Computed values

[v2-sregTM] A15 Mo3Al, Ag atom occupying a Mo lattice site, site fraction 1/24: N(E) within ~0.4 eV of E_F = 0.541 states/eV per atom
[HSE06 hybrid DFT] SrIrSi in P213, cubic, Ge atom occupying a Si lattice site, site fraction 1/8: N(E) within ~0.4 eV of E_F = 0.494 states/eV per atom
[r2SCAN meta-GGA] Y6As2PS3 in P-1, triclinic, neutral vacancy on the Y sublattice (next to 3 As and 3 S), 36-atom simulation cell: N(E) within ~0.4 eV of E_F = 0.257 states/eV per atom
[r2SCAN+rVV10] CoNiB in Fdd2, orthorhombic, Ga atom occupying a Co lattice site, site fraction 1/8: N(E) within ~0.4 eV of E_F = 0.655 states/eV per atom
[DFT (PBEsol)] Sr3Ti2RhO9 in P-3m1, trigonal, vanadium atom occupying a Ti lattice site, site fraction 1/6: N(E) within ~0.4 eV of E_F = 0.261 states/eV per atom, electron spin polarization in an energy window around E_F = -23.30 %, net spin magnetisation per cell = 1.925 μB, maximum local spin moment = 0.340 μB
[optPBE-vdW] CaLaSe2 in I41/amd, S substituting for Se, 1 in 16: N(E) within ~0.4 eV of E_F = 0.441 states/eV per atom
[SCAN] β-Nb2C, In atom occupying a Nb lattice site, site fraction 1/18: N(E) within ~0.4 eV of E_F = 0.444 states/eV per atom
[r2SCAN+rVV10+SOC] ordered SrAg2Sn0.5Ge1.5 in C222, orthorhombic: N(E) within ~0.4 eV of E_F = 0.395 states/eV per atom
[rev-vdW-DF2] Sc4As3Te in Cmmm, orthorhombic, P atom occupying a Te lattice site, site fraction 1/4: N(E) within ~0.4 eV of E_F = 0.261 states/eV per atom
[AM05] AuCu4Sn3 in Pmm2: N(E) within ~0.4 eV of E_F = 0.409 states/eV per atom
[DFT (PBEsol)] MnPt14Pd in P4/mmm, neutral Pt vacancy (site 2 of 5), 32-atom cell: N(E) within ~0.4 eV of E_F = 1.268 states/eV per atom, electron spin polarization in an energy window around E_F = 6.81 %, maximum local spin moment = 3.884 μB
[HSE06 hybrid DFT] YbHg in Pm-3m, cubic: N(E) within ~0.4 eV of E_F = 0.468 states/eV per atom
[r2SCAN+SOC] Nb6MoSn in Pm-3, cubic, Pb atom occupying a Sn lattice site, site fraction 1/4: N(E) within ~0.4 eV of E_F = 0.695 states/eV per atom
[r2SCAN+SOC] YPd2Si in Pnma, orthorhombic: N(E) within ~0.4 eV of E_F = 0.380 states/eV per atom
[HSE06 hybrid DFT] C15 TiCo2 in Fd-3m, cubic, Be atom occupying a Co lattice site, 25% Be substitution: N(E) within ~0.4 eV of E_F = 0.459 states/eV per atom
[DFT-LDA] ordered Zr3In0.5Al0.5 in Pm-3, cubic: N(E) within ~0.4 eV of E_F = 1.139 states/eV per atom
[r2SCAN+D3(BJ)] KBaTa2O6 in I4/mmm, tetragonal, N atom occupying an O lattice site, site fraction 1/18: N(E) within ~0.4 eV of E_F = 0.149 states/eV per atom
[DFT (PBEsol)] Ru2Si in Pnma, orthorhombic, Pd atom occupying a Ru lattice site (site 2 of 2), site fraction 1/16: N(E) within ~0.4 eV of E_F = 0.760 states/eV per atom
[HSEsol] PdAu7 in Fm-3m, cubic, Ni atom occupying a Pd lattice site, site fraction 1/4: N(E) within ~0.4 eV of E_F = 0.230 states/eV per atom
[r2SCAN meta-GGA] Y4AsTe3 in Cmmm, P substituting for As, 1 in 4: N(E) within ~0.4 eV of E_F = 0.426 states/eV per atom
[HSE06 hybrid DFT] Hf3Pd4Ge2Si2 in C2/m, monoclinic: N(E) within ~0.4 eV of E_F = 0.228 states/eV per atom
[vdW-DF3-opt2] V10Ge7 in P-31m: N(E) within ~0.4 eV of E_F = 0.809 states/eV per atom
[HSE06 hybrid DFT] Nb3Co4Ge4 in Immm, orthorhombic: N(E) within ~0.4 eV of E_F = 0.368 states/eV per atom
[DFT (PBEsol)] Zr3Ti4As4 in Immm, orthorhombic, neutral Ti on the As site (9-fold site), 33-atom simulation cell: N(E) within ~0.4 eV of E_F = 0.735 states/eV per atom